Simulation summary

## monoclinic NbMo2Al12 [Cm]
r2SCAN results
average distance between Mo and its 10 nearest neighbours: 2.735 Å
average distance between Nb and its 10 nearest neighbours: 2.710 Å

## monoclinic Ba2MoW5Se6 [Pm]
r2SCAN results
average distance between Mo and its 10 nearest neighbours: 2.712 Å
average distance between W and its 10 nearest neighbours: 2.709 Å